DFT results

We ran HSEsol on monoclinic YCu2ScTe4 (P2/m, monoclinic) (ISPIN = 1) and found that its calculated band gap is 0.7 eV.